| Compound | Space group | Case | Functional | E_vac − E_VBM [eV] |
|---|---|---|---|---|
| BaCuBi | I41md | (110) face, 8.3 Å film | HISS | 3.90 |
| Ca2CdAsBi | Cmc21 | (100) face, 4.5 Å film | LDA | 4.02 |